Q: What does rVV10 give for Hf<sub>4</sub>S<sub>5</sub>Se<sub>5</sub>Ti in P3m1 ((0001) biaxial strain, ε = +2%)?
A: The energy relative to the unstrained structure is 8.104 meV/atom and the average in-plane stress (tensile positive) is 2.669 GPa.

Q: What does CHGNet 0.3.0 (machine-learned potential) give for FePd<sub>9</sub>Ti<sub>2</sub> in P4/mmm (applied [001]–[100] shear of +3%)?
A: The energy relative to the unstrained structure is 1.991 meV/atom and the shearing stress is 1.422 GPa.